MnCo4Ga3 (R-3m), substitutional germanium on the gallium site (GeGa) (14-fold site), 1 out of 12 / OFR2 (remark: doubtful: it includes the strain energy of another functional's geometry) / substitutional energy: 0.11 eV
niobium(IV) sulfide, substitutional vanadium on the niobium site in a sheet, 1 out of 12 / r2SCAN meta-GGA / density of states within about 0.4 eV of the Fermi energy: 0.457 states/eV per atom / spin polarisation near the Fermi level: 3.95 % / total spin moment m_s of the cell: 2.662 μB / maximum local spin moment: 1.549 μB
ScTi4In5 (P4/mmm) / MACE-MPA-0 (machine-learned potential) / formation energy: -0.20 eV atom⁻¹
Fe5Pt4Pd (P2/m), (110) surface, 6.9 Å film / HSE06 hybrid DFT / work function Φ: 4.53 eV
TiNb2Zn6 (P6/mmm), (10-10) face, slab thickness = 6.3 Å / r2SCAN meta-GGA / surface energy γ: 1.86 J/m²
Gd3SbO7 (Cmcm) / DFT (PBEsol) / unit-cell edge length a: 7.460 Å / unit-cell edge length b: 10.59 Å / length of lattice vector c: 7.535 Å
Hf2NiSi2 (P4/mbm), neutral nickel vacancy (VNi), supercell of 30 atoms / BLYP / density of states within about 0.4 eV of the Fermi energy: 0.419 states/eV per atom
Ga2PAs, slab cut parallel to the (010) plane, t_film ≈ 14 Å, surface ∥ parent {11-20}_hex, N replacing the outermost As / DFT-LDA / CBM depth below vacuum: 4.38 eV
Cu2HgGeS3Te (Cm), (010) face, slab thickness = 4.0 Å / DFT (PBEsol) / ionization energy: 5.68 eV
lanthanum oxide bromide, slab cut parallel to the (101) plane, approximately 14 Å thick / r2SCAN meta-GGA / ionization energy: 4.53 eV
D019 titanium trialuminide, neutral aluminum-on-titanium antisite defect (AlTi), supercell of 48 atoms / PBEsol+DMFT / largest paramagnetic-state d-shell local moment at long times: 0.164 μB / largest instantaneous d-electron local moment: 1.690 μB
In6P2AsSb3 (Pmm2), neutral indium vacancy (VIn) (site 1 of 6), supercell of 24 atoms / MS-B86bl / computed ε(lowest unoccupied) − ε(highest occupied): 0.000 eV
RbVN2 (Fd-3m) / DFT (PBEsol) / compression modulus: 111 GPa
MnFe (P-3m1) / r2SCAN meta-GGA / density of states within about 0.4 eV of the Fermi energy: 1.018 states/eV per atom
InGa3Te2Se2 (R3m), substitutional zinc on the gallium site (ZnGa) (next to 1 Ga and 3 Se), 1 out of 12 / r2SCAN+D3(BJ) / unit-cell edge length a: 3.991 Å / length of lattice vector c: 49.10 Å / average bond length at the dopant site (4 nearest neighbors): 2.486 Å / ΔV_atom/V_atom: -1.190 %
CaPbCu2As2F2 (Imma) / r2SCAN meta-GGA / density of states within about 0.4 eV of the Fermi energy: 0.371 states/eV per atom / formation energy referenced to the P4/nmm phases of CaCuAsF and PbCuAsF: -0.925 meV atom⁻¹
Ac2S2Te (P-3m1) / DFT (PBEsol) / directionally averaged hole effective mass (harmonic mean): 0.486 m0 / Hill-averaged shear modulus G_H: 23.37 GPa / modulus of elasticity (Hill average): 61.32 GPa / elastic stiffness c11: 86.00 GPa / elastic stiffness c12: 49.31 GPa
Co2NiAl5 (I4mm), (100) face, slab thickness = 5.9 Å / r2SCAN meta-GGA / surface energy γ: 1.59 J/m²
HfRhNi2 (P4/mmm), neutral C interstitial, 32-atom cell / optPBE-vdW / density of states within about 0.4 eV of the Fermi energy: 0.595 states/eV per atom / total spin moment m_s of the cell: 0.000 μB / maximum local spin moment: 0.000 μB
Nb5C4N (R-3m), neutral C vacancy (site 2 of 2), 40-atom cell / r2SCAN meta-GGA / average outward relaxation of the first-neighbor shell around the defect: 0.050 Å / max. displacement of host atoms: 0.053 Å
Ag3F8 (P2_1/c) / N12 / density of states within about 0.4 eV of the Fermi energy: 0.377 states/eV per atom
CaCu2Al2 (I4/mmm) / HISS / density of states within about 0.4 eV of the Fermi energy: 0.371 states/eV per atom
Fe5Al6 (C2/m), substitutional cobalt on the iron site (CoFe) (8-fold site), 1 out of 15 / r2SCAN meta-GGA (remark: doubtful: it relaxed to a cell whose proportions differ from the given one's by over 8%) / density of states within about 0.4 eV of the Fermi energy: 0.471 states/eV per atom / spin polarisation near the Fermi level: -31.63 % / total spin moment m_s of the cell: 26.25 μB / maximum local spin moment: 2.402 μB
Ag4TaNb3O12 (Im-3m) / DFT (PBEsol) / formation energy: -1.88 eV atom⁻¹
Ti2NiAl3 (P6_3/mmc), (10-10) face, slab thickness = 8.8 Å / PET-OMat-S (machine-learned potential) / surface energy γ: 1.62 J/m²
Li2UBr6 (P-31c) / rVV10 (remark: not the ground state; doubtful) / computed E_gap: 0.48 eV
La2AgAuSi2 (C2/m) / PET-OMAD-S (machine-learned potential) / formation energy: -0.75 eV atom⁻¹
CaInO2Cl (C2/m), (100) face, slab thickness = 10.8 Å / r2SCAN meta-GGA / surface energy γ: 0.83 J/m²
SrIrZnO5 (C2/c), neutral oxygen vacancy (VO) (site 1 of 3), 32-atom cell, μ_i = μ_i(pure element) / r2SCAN+D3(BJ) / formation energy: 2.84 eV
Ca4N2BrI (R-3m), (11-20) face, slab thickness = 9.3 Å / DFT (PBEsol) / CBM depth below vacuum: 2.17 eV
Ag5Al3 (P-4m2), neutral silver vacancy (VAg) (site 1 of 4), in the silver-rich limit, using a cell of 32 atoms / r2SCAN meta-GGA / formation energy: 0.68 eV
GdVO4 (I41/amd), Br substituting for O, 1 in 24 / r2SCAN meta-GGA / total spin moment m_s of the cell: 43 μB / maximum local spin moment: 6.940 μB